Calculated properties

According to r²SCAN+rVV10, N-doped Pca2₁ ZrO2 with N substituting on 3.12% of the anion sublattice and compensating O vacancies on 1.56% of O sites (constrained to polar-phase (111) (ε_biaxial = -2%), own most stable orientation, Zr32O61N2 per cell) (remark: not checked against measurements) has a total energy relative to the ferroelectric orthorhombic (Pca2_1) film of 0.0 meV per formula unit.
According to PBE0-D3(BJ)//ωB97X-D3(BJ), the reactant complex of the gas-phase protolysis Sc(Me-amd)Cp2 + N2H4 → Sc(NH2NH)Cp2 + HMe-amd (singlet; HMe-amd: N,N'-dimethylacetamidine, Me-amd: N,N'-dimethylacetamidinate) (remark: not checked against measurements) has a 298 K enthalpy referenced to the isolated reactants of -34.3 kJ/mol.
According to HSE06, a Ga vacancy near the Al2SiO5/GaN(0001) interface (d = 3.5 Å into GaN from interface 1, the (0001) (Ga-polar) face of GaN against Al2SiO5, 4-fold N coordination, Fermi level at the GaN valence-band maximum, vs. α-Ga) (remark: one site in one model; a hybrid's energy for a metal is a doubtful reference; not checked against measurements) has a formation energy of the 0 charge state of 7.85 eV, a formation energy of the -1 charge state of 9.38 eV, a formation energy of the -2 charge state of 11.25 eV and a formation energy of the -3 charge state of 13.66 eV.
At the PBEsol level, the band of the bend of CH bonded to two O (the lower in wavenumber of 2 such; one mode per cell) at the reacting site after the step O-Ru(C5H5)* + HCOOH → O-Ru(O2CH)* + CpH (earlier: RuCp2 binds at O-H and loses Cp as CpH) on α-cristobalite SiO2(101) surface with 4.9 single silanol groups per nm² (1.6 nm² per periodic cell) (remark: such values missed their lab check in r2SCAN+rVV10; the product may have lower forms) shows a vibrational frequency in the harmonic approximation of 924 1/cm.
At the CCSD(T)//ωB97X-D3(BJ) level, the homogeneous gas-phase protolytic reaction between SiBr3OCH3 and CH3OH producing SiBr2(OCH3)2 and HBr shows a reaction enthalpy ΔHr (298 K) of -37.4 kJ/mol.
According to LDA, C-doped BaTiO3 perovskite (1 C replacing Ti per 8 f.u.) (sp. gr. R3m, zero applied stress) (remark: not checked against measurements; functionals give different forms of the perovskite cell) has a computed Eg of 2.2 eV.
According to r²SCAN, a Zn atom (bonded to 4 O; 3.93 Å from the defect) at interstitial H (charge -1; as a hydroxyl; nearest metals Zn at 2.5 Å, Zn at 2.5 Å, Zn at 2.6 Å, Zn at 2.6 Å and Zn at 2.9 Å) in Ga-Zn-O in the amorphous phase (Ga:Zn at. ratio 1:5) (remark: not checked against measurements; a learned potential made the glass; it may ionize in a larger cell; metals trap two of the electrons, and in HSE06 such forms are almost never as stable as charge +1; includes a lasting rearrangement of the glass; without the cell's charged background, about 0.2 eV higher per unit of positive charge; with the core hole its sign may differ) has an initial-state Zn 1s core-level binding energy shift relative to the Zn average in the defect-free film of 0.25 eV and an initial-state zinc 1s core-electron binding energy minus that of the same atom without the defect of -0.04 eV.
At the ωB97M-V/SMD//B3LYP-D4 level, HF2⁻-mediated Ge–O bond scission in the GeO model cluster Ge(OH)-OGeOH in water (1 M etchant, 3 more waters treated explicitly, associative channel) (remark: this method missed its lab check; no saddle was found, so a constrained structure stands in for it; in ωB97M-V/SMD it lies below a neighboring minimum, so is no barrier from that side) shows a Gibbs free energy difference ΔG at 25 °C of transition state 1 (Ge-F formation accompanied by H transfer) with respect to the sum of the isolated reactants of 26.5 kJ/mol.
At the PBEsol on HSE06 geometries level, Li_i-Sc_Hf in monoclinic HfO2 (P2_1/c) (charge +1, spin 1/2, about C1 symmetry, nucleus: Hf with 7 O at 2.04 to 2.21 Å, 2.21 Å from the atom with the most spin) shows a Voronoi atomic spin population ρ of -0.009 electrons.
According to r²SCAN, a Zn atom (bonded to 3 O and 1 H; to 4 O without the defect; 1.66 Å from the defect) at an O vacancy with one H 3.5 Å away (charge -1; as H on metal; the missing O was bonded to 1 In and 3 Zn; the metals nearest to the vacant site are In at 1.6 Å, In at 1.8 Å, Zn at 2.0 Å, Zn at 3.6 Å and In at 3.9 Å) in non-crystalline InGaZnO4 formed by cooling at 270 kelvin per picosecond (remark: such values missed their lab check; a learned potential made the glass; metals trap two of the electrons, and in HSE06 such forms are almost never as stable as charge +1; includes a lasting rearrangement of the glass) has a ⁶⁷Zn quadrupole coupling constant (C_Q) of 20.7 MHz and a quadrupolar asymmetry of 0.51.
At the RPBE//r²SCAN+rVV10 level, the etch step CH3Cl(g) → CH3 (on 1 O) + Cl (on 3 Y) (CH3Cl breaking its C-Cl bond) on bare bixbyite Y2O3(111) slab (A_cell = 1.94 nm²) (remark: not checked against measurements) shows an adsorption energy E_ads before reaction (negative = exothermic) of -0.25 eV and an E_rxn (product minus isolated reactants) of -2.19 eV.
According to PBEsol, a 6-atom Zn cluster on hydroxylated α-Al2O3(0001), with 15.3 bridging OH per nm² (unreacted with the surface) (remark: the same calculation in r2SCAN+rVV10 missed its lab check; the flat form isn't level) has a flat-lying to heaped or upright conversion energy of -0.30 eV.
According to r²SCAN, a Ga atom (bonded to 4 O; to 5 O without the defect; 3.10 Å from the defect) at interstitial H (charge -1; as a hydroxyl; nearest metals Ga at 2.4 Å, Ga at 2.7 Å, In at 2.8 Å, In at 3.0 Å and Ga at 3.1 Å) in a-InGaZnO (In:Ga:Zn = 1:4:1) (remark: such values missed their lab check; a learned potential made the glass; metals trap two of the electrons, and in HSE06 such forms are almost never as stable as charge +1) has a nuclear quadrupole coupling constant C_Q of ⁷¹Ga of 15.2 MHz and a quadrupolar asymmetry of 0.66.
According to HSE06 on r²SCAN+rVV10 geometries, a two-layer ZrSSe on SnSe2 heterostructure in the AbC BaC stacking, with S-Zr-Se sequence from the bottom in the top layer (site order bottom to top, uppercase = anion, coherently strained layers) (remark: not checked against measurements) has a vacuum-aligned VBM (top-side vacuum, at fractional distance 0.24 from Γ to M) of -6.518 eV, a contribution of layer 1 from the bottom to the valence band maximum of 99 %, a contribution of layer 2 from the bottom to the valence band maximum of 1 %, an E_CBM at M w.r.t. the vacuum above the top surface of -5.104 eV, a layer 1 contribution to the CBM (layers counted from the bottom) of 95 % and a layer 2 contribution to the CBM (layers counted from the bottom) of 5 %.
At the HSE06 level, a Si dangling bond (backed by three Si) with B in place of the Si near the interface of Si2N2O on Si(001) (1.0 Å into the Si from interface 2) (remark: one site in one model; this method missed its lab check) shows an ε(0/-1) − E_VBM, Si of 0.88 eV.
According to r²SCAN, Mn diffusion along the Σ17 (410)[001] symmetric tilt grain boundary in fcc Cu (remark: this method missed its lab check) has a vacancy-mediated migration barrier of substitutional Mn on Cu sites along [001], as an Mn–vacancy pair of 1.01 eV and a vacancy-mediated migration barrier of substitutional Mn on Cu sites along [1-40], as an Mn–vacancy pair of 1.58 eV.
At the HISS level, the Si_C defect near the SiO2/4H-SiC(11-20) interface after nitridation of the SiO2 (at a depth of 2.1 Å in the 4H-SiC from interface 2, site bound to 4 Si) (remark: one site in one model; the same calculation in HSE06 missed its lab check) shows an effective U for charge state +1 of 0.24 eV.
At the HSE06 level, a Be_i center in zircon-type ZrSiO4 (in the lowest-lying minimum on its diffusion path) (remark: not checked against measurements) shows a lowest principal value of the defect elastic dipole, q = +2, Fermi energy at the valence-band maximum (expansion positive) of 2.9 eV, a P2 (principal elastic dipole components ordered P1 ≤ P2 ≤ P3, positive = expansive), q = +2, EF = E_VBM of 6.3 eV and a largest principal value of the elastic dipole tensor in charge state +2 with the Fermi level at the VBM (positive for lattice expansion) of 6.6 eV.
At the CCSD(T)//ωB97X-D3(BJ) level, the homogeneous gas-phase protolytic reaction between SiCl3F and HCl producing SiCl4 and HF shows a reaction enthalpy ΔHr (298 K) of 55.2 kJ/mol.
According to RPBE ΔSCF on r²SCAN+rVV10 geometries, a C atom (bonded to 3 H and N; one of 2 alike) of intact adsorbed SiH3(NMe2) on Ru(0001) surface with a monolayer of hydrogen adsorbed at fcc hollow sites (surface coverage 0.99 nm⁻²) (remark: not checked against measurements) has a core-level C 1s binding-energy shift (relative to C bonded to 3 H and N in gaseous SiH3(NMe2), after adding the adsorbate-free surface's work function) of -1.01 eV.
According to PBEsol on HSE06 geometries, H_i-B_Ga in zincblende GaAs (F-43m) (charge 0, spin 1/2, about C3v symmetry, nucleus: Ga with 4 As at 2.45 Å, 6.59 Å from the atom with the most spin, mean of 3 alike) (remark: the isotropic part lacks core polarization) has an isotropic hf interaction constant a of ⁶⁹Ga of 29.7 MHz and a dipolar hyperfine coupling T(⁶⁹Ga) (A∥ = A_iso + 2T) of 1.24 MHz.
According to CCSD(T)//ωB97X-D3(BJ), the gas-phase abstraction ReCl5 + CH3 → ReCl4 + CH3Cl (remark: the same calculation in ωB97M-V missed its lab check on transition metals' reaction enthalpies; strong spin-orbit coupling is left out) has a reaction enthalpy ΔHr (298 K) of -84.8 kJ/mol.
At the rev-vdW-DF2 level, the reaction Cu(P(CH3)3)(acac)* → Cu(P(CH3)3)* + acac* on Al-terminated θ-CuAl2(001) precovered with 10.9 Al per nm² (1.83 nm² cell, acac: acetylacetonate) (remark: this method missed its lab check on clean surfaces' barriers; the saddle has no imaginary mode on a rigid slab; an earlier saddle may be higher) shows an Ea,app (from the gas-phase reactant) of -3.03 eV.
At the ωB97M-V/SMD//B3LYP-D4 level, the aqueous cleavage of the Si-N bond of Si(NHSiH3)(OH)2-NHSiH3 (a cluster model of silicon nitride) by two HF (3 further explicit waters, etchant at 1 mol/L, its parts already together, associative path) (remark: this method missed its lab check; the change with temperature is unreliable; ωB97M-V's Si-N barriers are far below those from measured etch rates) shows a Gibbs energy of activation at 80 °C taken as the largest increase from the reactants or any preceding minimum of 54.2 kJ/mol and a log₁₀(k_TST/s⁻¹) per bond (80 °C, [preassociated etchant] = 1 M) of 4.8.